{"formula": "4H-SiC", "case": "Sc_Si-P_C, 4H polytype, charge +1, spin 1/2, on the quasi-cubic site of C and the quasi-cubic site of Si, about Cs symmetry, nucleus: Si with 4 C at 1.86 to 1.88 Å, 1.86 Å from the atom with the most spin, mean of 2 alike", "xc": "PBEsol on HSE06 geometries", "spin density integrated over the atom's Voronoi cell [electrons]": 0.006}
{"formula": "monoclinic HfO2", "sg": "P2_1/c", "case": "Vac_O-W_Hf, charge +2, spin 1, on the O site with 3 Hf at a mean 2.08 Å, about C1 symmetry, nucleus: W with 6 O at 1.93 to 2.23 Å, part of the defect and with the most spin", "xc": "PBEsol on HSE06 geometries", "spin density integrated over the atom's Voronoi cell [electrons]": 1.217}